Computed values

Crystal	System	Method	Remark	Result
amorphous InGaZnO4	O atom (bonded to 1 Ga and 2 Zn at 1.83 to 1.92 Å), defect-free, quenched sample 3	HSE06 on r2SCAN geometries	such values missed their lab check; a learned potential made the glass	quadrupole coupling C_Q of ¹⁷O 5.98 MHz
amorphous indium gallium zinc oxide with an atomic ratio of In:Ga:Zn = 3:1:2	O atom (bonded to 2 Ga and 1 Zn; 3.29 Å from the defect) at an O vacancy (charge 0; the missing O was bonded to 2 In and 1 Ga; nearest metals In at 1.7 Å, In at 2.3 Å, Ga at 2.4 Å, Ga at 3.1 Å and Zn at 3.5 Å)	LAK on r2SCAN geometries	such values missed their lab check; a learned potential made the glass; it may ionize in a larger cell	quadrupole coupling C_Q of ¹⁷O 5.35 MHz
amorphous InZnO_x (In/Zn = 1/2)	O atom (bonded to 2 In and 2 Zn; 3.03 Å from the defect) at an O vacancy (charge 0; the missing O was bonded to 3 In and 1 Zn; nearest metals In at 1.2 Å, Zn at 2.1 Å, In at 2.3 Å, In at 3.1 Å and In at 3.2 Å)	r²SCAN	such values missed their lab check; a learned potential made the glass; the structure isn't a minimum in HSE06	quadrupole coupling C_Q of ¹⁷O 3.03 MHz; field-gradient asymmetry η 0.20
amorphous indium gallium zinc oxide with an atomic ratio of In:Ga:Zn = 1:2:1	O atom (of a hydroxyl; neighbours Ga at 2.07 Å (which has 5 O), In at 2.23 Å (6 O), In at 2.25 Å (5 O); H at 0.978 Å; 0.98 Å from the defect) at interstitial H (charge +1; as a hydroxyl; nearest metals Ga at 2.5 Å, In at 2.7 Å, Zn at 2.7 Å, In at 2.9 Å and Ga at 2.9 Å)	LAK on r2SCAN geometries	such values missed their lab check; a learned potential made the glass	quadrupole coupling C_Q of ¹⁷O -6.18 MHz; field-gradient asymmetry η 0.26
amorphous In-Ga-Zn oxide (In:Ga:Zn = 1:1:2)	O atom (bonded to 2 In and 1 Ga; to 2 In, 1 Ga and 1 Zn without the defect; 3.10 Å from the defect) at an O vacancy holding two H (charge +2; as one H on metal and a hydroxyl; the missing O was bonded to 1 In and 3 Zn; nearest metals Zn at 2.0 Å, Zn at 2.0 Å, In at 2.1 Å, Zn at 2.4 Å and Zn at 3.6 Å)	LAK on r2SCAN geometries	such values missed their lab check; a learned potential made the glass	quadrupole coupling C_Q of ¹⁷O 4.79 MHz
amorphous InGaO_x (In/Ga = 2/1)	O atom (bonded to 2 In and 1 Ga at 1.84 to 2.15 Å), defect-free, quenched sample 1	HSE06 on r2SCAN geometries	such values missed their lab check; a learned potential made the glass	quadrupole coupling C_Q of ¹⁷O 3.59 MHz
amorphous indium gallium zinc oxide with an atomic ratio of In:Ga:Zn = 2:3:1	O atom (bonded to 3 Ga; 2.69 Å from the defect) at an O vacancy holding one H (charge -1; as H on metal; the missing O was bonded to 1 In and 2 Ga; nearest metals Ga at 2.0 Å, In at 2.1 Å, Ga at 2.2 Å, Ga at 2.6 Å and Ga at 3.4 Å)	HSE06 on r2SCAN geometries	such values missed their lab check; a learned potential made the glass; it may ionize in a larger cell; metals trap two of the electrons, and in HSE06 such forms are almost never as stable as charge +1	quadrupole coupling C_Q of ¹⁷O 5.37 MHz
amorphous In-Ga-Zn oxide (In:Ga:Zn = 2:1:1)	O atom (bonded to 2 In and 1 Zn; to 3 In and 1 Zn without the defect; 3.81 Å from the defect) at an O vacancy holding one H (charge -1; as H on metal; the missing O was bonded to 4 In; nearest metals In at 1.9 Å, In at 2.4 Å, In at 2.7 Å, In at 2.9 Å and In at 3.5 Å)	HSE06 on r2SCAN geometries	such values missed their lab check; a learned potential made the glass; it may ionize in a larger cell; metals trap two of the electrons, and in HSE06 such forms are almost never as stable as charge +1; the sign means little, as η is near 1	quadrupole coupling C_Q of ¹⁷O 3.76 MHz
amorphous indium gallium zinc oxide with an atomic ratio of In:Ga:Zn = 1:1:4	O atom (bonded to 1 Ga and 2 Zn; 4.00 Å from the defect) at an O vacancy (charge +2; the missing O was bonded to 4 Zn; nearest metals Zn at 2.0 Å, Zn at 2.1 Å, Zn at 2.2 Å, Zn at 2.8 Å and Zn at 3.3 Å)	LAK on r2SCAN geometries	such values missed their lab check; a learned potential made the glass	quadrupole coupling C_Q of ¹⁷O 3.70 MHz